aluminum antimonide in #59, -0.8% biaxial strain in the (100) plane
functional: GGA-PBE
lattice constant a: 4.078 Å
unit-cell parameter b: 5.638 Å
c lattice constant: 4.103 Å
crystal density: 5.236 g/cm^3
average nearest-neighbor distance: 2.858 Å
distance from aluminum to the closest atom in its first coordination shell: 2.858 Å
expt.: unstrained AlSb (F-43m): density = 4.26 g/cm³ (300 K)